When Sc (Fm-3m) is calculated with r2SCAN, the plasma energy ħω_p is 3.67 eV, the √⟨v_F²⟩ is 3.70 ×10⁵ m/s, the resistivity–mean free path product (ρλ) is 13.7 ×10⁻¹⁶ Ω m² and the current spin polarization is 28 %.

When CaNi2Ge (P63/mmc, hexagonal) is calculated with r2SCAN, the plasma energy ħω_p is 5.33 eV, the √⟨v_F²⟩ is 5.91 ×10⁵ m/s, the resistivity–mean free path product (ρλ) is 10.7 ×10⁻¹⁶ Ω m², the lowest plasma frequency ωp is 2.67 eV, the maximum plasma frequency is 6.25 eV and the ρ0λ along the best axis is 7.95 ×10⁻¹⁶ Ω m².

We ran r2SCAN on Ca2Au2In3Al (Cm, monoclinic) and found that its plasma energy ħω_p is 4.33 eV, its √⟨v_F²⟩ is 7.47 ×10⁵ m/s, its resistivity–mean free path product (ρλ) is 21.3 ×10⁻¹⁶ Ω m², its lowest plasma frequency ωp is 3.76 eV, its maximum plasma frequency is 5.10 eV and its ρ0λ along the best axis is 16.0 ×10⁻¹⁶ Ω m².

We ran r2SCAN on La5ScMg4 (P4/mmm, tetragonal) and found that its plasma energy ħω_p is 2.71 eV, its √⟨v_F²⟩ is 2.99 ×10⁵ m/s, its resistivity–mean free path product (ρλ) is 22.4 ×10⁻¹⁶ Ω m², its lowest plasma frequency ωp is 1.76 eV, its maximum plasma frequency is 3.07 eV and its ρ0λ along the best axis is 17.4 ×10⁻¹⁶ Ω m².

When TbMgNi (Cmcm, orthorhombic) is calculated with r2SCAN, the plasma energy ħω_p is 4.31 eV, the √⟨v_F²⟩ is 4.86 ×10⁵ m/s, the resistivity–mean free path product (ρλ) is 13.5 ×10⁻¹⁶ Ω m², the lowest plasma frequency ωp is 3.84 eV, the maximum plasma frequency is 4.73 eV and the ρ0λ along the best axis is 11.6 ×10⁻¹⁶ Ω m².

When Y2FeRh2Ir2B4 (Fmmm, orthorhombic) is calculated with r2SCAN, the plasma energy ħω_p is 2.83 eV, the √⟨v_F²⟩ is 4.90 ×10⁵ m/s, the resistivity–mean free path product (ρλ) is 30.9 ×10⁻¹⁶ Ω m², the lowest plasma frequency ωp is 2.66 eV, the maximum plasma frequency is 2.91 eV and the ρ0λ along the best axis is 28.7 ×10⁻¹⁶ Ω m².

When La8As3NSe4 (R-3m, rhombohedral) is calculated with r2SCAN+rVV10, the plasma energy ħω_p is 3.07 eV, the √⟨v_F²⟩ is 5.46 ×10⁵ m/s, the resistivity–mean free path product (ρλ) is 29.8 ×10⁻¹⁶ Ω m², the lowest plasma frequency ωp is 2.91 eV, the maximum plasma frequency is 3.15 eV and the ρ0λ along the best axis is 28.5 ×10⁻¹⁶ Ω m².

When Fe2IrPd2Pt2 (C2/m, monoclinic) is calculated with r2SCAN, the plasma energy ħω_p is 3.75 eV, the √⟨v_F²⟩ is 3.49 ×10⁵ m/s, the resistivity–mean free path product (ρλ) is 14.4 ×10⁻¹⁶ Ω m², the lowest plasma frequency ωp is 3.43 eV, the maximum plasma frequency is 3.99 eV and the ρ0λ along the best axis is 13.2 ×10⁻¹⁶ Ω m².

When CaAu2Ga6 (P4/mmm, tetragonal) is calculated with r2SCAN, the plasma energy ħω_p is 7.35 eV, the √⟨v_F²⟩ is 9.68 ×10⁵ m/s, the resistivity–mean free path product (ρλ) is 9.81 ×10⁻¹⁶ Ω m², the lowest plasma frequency ωp is 4.57 eV, the maximum plasma frequency is 8.40 eV and the ρ0λ along the best axis is 7.73 ×10⁻¹⁶ Ω m².

We ran r2SCAN on Mo2AsP3 (Cm, monoclinic) and found that its plasma energy ħω_p is 2.13 eV, its √⟨v_F²⟩ is 3.99 ×10⁵ m/s, its resistivity–mean free path product (ρλ) is 48.3 ×10⁻¹⁶ Ω m², its lowest plasma frequency ωp is 1.86 eV, its maximum plasma frequency is 2.46 eV and its ρ0λ along the best axis is 34.8 ×10⁻¹⁶ Ω m².

When CaMg9Au3 (C2/m, monoclinic) is calculated with r2SCAN, the plasma energy ħω_p is 5.00 eV, the √⟨v_F²⟩ is 7.09 ×10⁵ m/s, the resistivity–mean free path product (ρλ) is 15.3 ×10⁻¹⁶ Ω m², the lowest plasma frequency ωp is 4.78 eV, the maximum plasma frequency is 5.17 eV and the ρ0λ along the best axis is 14.3 ×10⁻¹⁶ Ω m².

We ran r2SCAN on TiCoNiIn (F-43m, cubic) and found that its plasma energy ħω_p is 3.00 eV, its √⟨v_F²⟩ is 4.39 ×10⁵ m/s, its resistivity–mean free path product (ρλ) is 25.7 ×10⁻¹⁶ Ω m² and its current spin polarization is 98 %.

We ran r2SCAN on Y2Cu (Pnma, orthorhombic) and found that its plasma energy ħω_p is 2.26 eV, its √⟨v_F²⟩ is 2.46 ×10⁵ m/s, its resistivity–mean free path product (ρλ) is 25.9 ×10⁻¹⁶ Ω m², its lowest plasma frequency ωp is 1.87 eV, its maximum plasma frequency is 2.78 eV and its ρ0λ along the best axis is 17.2 ×10⁻¹⁶ Ω m².

We ran r2SCAN on LaFe4Sn6 (I-42m, tetragonal) and found that its plasma energy ħω_p is 3.13 eV, its √⟨v_F²⟩ is 4.59 ×10⁵ m/s, its resistivity–mean free path product (ρλ) is 26.4 ×10⁻¹⁶ Ω m², its lowest plasma frequency ωp is 2.85 eV, its maximum plasma frequency is 3.26 eV and its ρ0λ along the best axis is 25.7 ×10⁻¹⁶ Ω m².

When Mg3AuSn (Pmma) is calculated with r2SCAN, the plasma energy ħω_p is 6.75 eV, the √⟨v_F²⟩ is 10.7 ×10⁵ m/s, the resistivity–mean free path product (ρλ) is 12.2 ×10⁻¹⁶ Ω m², the lowest plasma frequency ωp is 5.15 eV, the maximum plasma frequency is 8.69 eV and the ρ0λ along the best axis is 8.05 ×10⁻¹⁶ Ω m².

We ran r2SCAN+rVV10 on GaGeSb (R-3m) and found that its plasma energy ħω_p is 1.10 eV, its √⟨v_F²⟩ is 4.55 ×10⁵ m/s, its resistivity–mean free path product (ρλ) is 209 ×10⁻¹⁶ Ω m², its lowest plasma frequency ωp is 0.55 eV, its maximum plasma frequency is 1.29 eV and its ρ0λ along the best axis is 162 ×10⁻¹⁶ Ω m².

We ran r2SCAN on Ca2PdGe2 (C2/m, monoclinic) and found that its plasma energy ħω_p is 3.28 eV, its √⟨v_F²⟩ is 5.06 ×10⁵ m/s, its resistivity–mean free path product (ρλ) is 24.7 ×10⁻¹⁶ Ω m², its lowest plasma frequency ωp is 1.98 eV, its maximum plasma frequency is 4.22 eV and its ρ0λ along the best axis is 15.4 ×10⁻¹⁶ Ω m².

When Ca2YNi4Ga2 (C2/m, monoclinic) is calculated with r2SCAN, the plasma energy ħω_p is 4.13 eV, the √⟨v_F²⟩ is 4.35 ×10⁵ m/s, the resistivity–mean free path product (ρλ) is 13.4 ×10⁻¹⁶ Ω m², the lowest plasma frequency ωp is 3.08 eV, the maximum plasma frequency is 5.28 eV and the ρ0λ along the best axis is 9.15 ×10⁻¹⁶ Ω m².

When Zr4AgC3 (P63/mmc) is calculated with r2SCAN, the plasma energy ħω_p is 2.74 eV, the √⟨v_F²⟩ is 3.22 ×10⁵ m/s, the resistivity–mean free path product (ρλ) is 24.6 ×10⁻¹⁶ Ω m², the lowest plasma frequency ωp is 2.07 eV, the maximum plasma frequency is 3.02 eV and the ρ0λ along the best axis is 21.2 ×10⁻¹⁶ Ω m².

We ran r2SCAN on Co4In (I4/m) and found that its plasma energy ħω_p is 6.45 eV, its √⟨v_F²⟩ is 5.35 ×10⁵ m/s, its resistivity–mean free path product (ρλ) is 9.07 ×10⁻¹⁶ Ω m², its lowest plasma frequency ωp is 6.37 eV, its maximum plasma frequency is 6.60 eV and its ρ0λ along the best axis is 7.45 ×10⁻¹⁶ Ω m².

When Ni5Sn7 (I4mm, tetragonal) is calculated with r2SCAN, the plasma energy ħω_p is 3.68 eV, the √⟨v_F²⟩ is 5.16 ×10⁵ m/s, the resistivity–mean free path product (ρλ) is 20.3 ×10⁻¹⁶ Ω m², the lowest plasma frequency ωp is 3.50 eV, the maximum plasma frequency is 4.02 eV and the ρ0λ along the best axis is 17.5 ×10⁻¹⁶ Ω m².

We ran r2SCAN on La6Pb2C (Fm-3m, cubic) and found that its plasma energy ħω_p is 2.35 eV, its √⟨v_F²⟩ is 3.28 ×10⁵ m/s and its resistivity–mean free path product (ρλ) is 31.8 ×10⁻¹⁶ Ω m².

When TiNiRuGa (F-43m, cubic) is calculated with r2SCAN, the plasma energy ħω_p is 3.62 eV, the √⟨v_F²⟩ is 3.59 ×10⁵ m/s, the resistivity–mean free path product (ρλ) is 14.2 ×10⁻¹⁶ Ω m² and the current spin polarization is 55 %.

When LaIr2Al3 (P6/mmm, hexagonal) is calculated with r2SCAN, the plasma energy ħω_p is 4.76 eV, the √⟨v_F²⟩ is 6.56 ×10⁵ m/s, the resistivity–mean free path product (ρλ) is 15.8 ×10⁻¹⁶ Ω m², the lowest plasma frequency ωp is 3.09 eV, the maximum plasma frequency is 6.99 eV and the ρ0λ along the best axis is 7.89 ×10⁻¹⁶ Ω m².

When UMnAl2 (Cmcm) is calculated with r2SCAN, the plasma energy ħω_p is 2.49 eV, the √⟨v_F²⟩ is 2.13 ×10⁵ m/s, the resistivity–mean free path product (ρλ) is 21.0 ×10⁻¹⁶ Ω m², the lowest plasma frequency ωp is 2.03 eV, the maximum plasma frequency is 2.77 eV and the ρ0λ along the best axis is 17.9 ×10⁻¹⁶ Ω m².

We ran r2SCAN+rVV10 on Ba8NiAg2 (C2/m, monoclinic) and found that its plasma energy ħω_p is 1.33 eV, its √⟨v_F²⟩ is 2.24 ×10⁵ m/s, its resistivity–mean free path product (ρλ) is 67.2 ×10⁻¹⁶ Ω m², its lowest plasma frequency ωp is 1.27 eV, its maximum plasma frequency is 1.36 eV and its ρ0λ along the best axis is 63.9 ×10⁻¹⁶ Ω m².

When Sr2MgAg3Bi4 (P-4m2, tetragonal) is calculated with r2SCAN+rVV10, the plasma energy ħω_p is 3.98 eV, the √⟨v_F²⟩ is 11.2 ×10⁵ m/s, the resistivity–mean free path product (ρλ) is 38.7 ×10⁻¹⁶ Ω m², the lowest plasma frequency ωp is 0.83 eV, the maximum plasma frequency is 4.84 eV and the ρ0λ along the best axis is 26.5 ×10⁻¹⁶ Ω m².

We ran r2SCAN on Ni2Sn2Sb (P21/m, monoclinic) and found that its plasma energy ħω_p is 4.48 eV, its √⟨v_F²⟩ is 5.91 ×10⁵ m/s, its resistivity–mean free path product (ρλ) is 15.5 ×10⁻¹⁶ Ω m², its lowest plasma frequency ωp is 3.72 eV, its maximum plasma frequency is 5.34 eV and its ρ0λ along the best axis is 11.4 ×10⁻¹⁶ Ω m².

When Mn3GeC (Pm-3m) is calculated with r2SCAN, the plasma energy ħω_p is 2.81 eV, the √⟨v_F²⟩ is 2.47 ×10⁵ m/s and the resistivity–mean free path product (ρλ) is 17.1 ×10⁻¹⁶ Ω m².

We ran r2SCAN on La3Pd2PtSn3 (P-62m, hexagonal) and found that its plasma energy ħω_p is 1.91 eV, its √⟨v_F²⟩ is 3.80 ×10⁵ m/s, its resistivity–mean free path product (ρλ) is 52.5 ×10⁻¹⁶ Ω m², its lowest plasma frequency ωp is 1.43 eV, its maximum plasma frequency is 2.63 eV and its ρ0λ along the best axis is 28.0 ×10⁻¹⁶ Ω m².

When La2Pd4As3P (P-4m2) is calculated with r2SCAN, the plasma energy ħω_p is 3.78 eV, the √⟨v_F²⟩ is 5.99 ×10⁵ m/s, the resistivity–mean free path product (ρλ) is 21.3 ×10⁻¹⁶ Ω m², the lowest plasma frequency ωp is 2.55 eV, the maximum plasma frequency is 4.27 eV and the ρ0λ along the best axis is 16.5 ×10⁻¹⁶ Ω m².

We ran r2SCAN on Ba8PdPt2In (P2/m, monoclinic) and found that its plasma energy ħω_p is 1.72 eV, its √⟨v_F²⟩ is 3.28 ×10⁵ m/s, its resistivity–mean free path product (ρλ) is 56.3 ×10⁻¹⁶ Ω m², its lowest plasma frequency ωp is 1.48 eV, its maximum plasma frequency is 1.89 eV and its ρ0λ along the best axis is 48.1 ×10⁻¹⁶ Ω m².